First-principles data

[r2SCAN+rVV10] P_S point defect in suspended monolayer 1T-ZrS2 (remark: a lower bound, as the guest's own compounds aren't counted; not checked against measurements): formation energy when neutral (Zr-rich, with P from black P) = 0.45 eV, formation energy when neutral (S-rich, with P from black P) = 3.04 eV
[r2SCAN+rVV10] Mo adatom on free-standing monolayer 2H-WS2 (remark: the same atoms are lower as another defect; not checked against measurements): formation energy when neutral (from bcc Mo) = 5.17 eV
[r2SCAN+rVV10] H interstitial inside the layer of free-standing monolayer 2H-MoSe2 (remark: not checked against measurements): formation energy when neutral (from H2 gas) = 1.27 eV
[r2SCAN+rVV10] C on B's site beside P on N's site in free-standing monolayer h-BN (remark: depends on the cell's size; a lower bound, as the guest's own compounds aren't counted; not checked against measurements): formation energy when neutral (B-rich, with C from graphite and P from black P) = 4.88 eV, formation energy when neutral (N-rich, with C from graphite and P from black P) = 4.88 eV
[rev-vdW-DF2] N on S's site beside a vacancy of S in the same plane in free-standing monolayer 2H-MoS2 (remark: not checked against measurements): formation energy when neutral (from N2 gas and α-S) = 4.57 eV
[r2SCAN+rVV10] CH substituting for Se in freestanding monolayer 2H-WSe2 (remark: depends on the cell's size; a lower bound, as the guest's own compounds aren't counted; not checked against measurements): formation energy when neutral (W-rich, with C from graphite and H from H2 gas) = 1.24 eV, formation energy when neutral (Se-rich, with C from graphite and H from H2 gas) = 2.05 eV
[hybrid DFT (HSE06)] Mo adatom on free-standing monolayer 2H-MoTe2 (remark: the same atoms are lower as another defect; not checked against measurements): formation energy when neutral (from bcc Mo) = 4.61 eV, formation energy when neutral (Mo-rich) = 4.61 eV, formation energy when neutral (Te-rich) = 5.61 eV
[hybrid DFT (HSE06)] monolayer penta-PdSe2 (free-standing) containing Ni_Pd (remark: a hybrid suits the metal reservoir poorly; not checked against measurements): formation energy when neutral (from fcc Ni and fcc Pd) = 0.37 eV
[rev-vdW-DF2] Re on Hf's site in free-standing monolayer 1T-HfS2 (remark: not checked against measurements): formation energy when neutral (from hcp Re and hcp Hf) = 4.77 eV
[hybrid DFT (HSE06)] an adatom of W on free-standing monolayer WSi2N4 (remark: not checked against measurements): formation energy when neutral (from bcc W) = 7.64 eV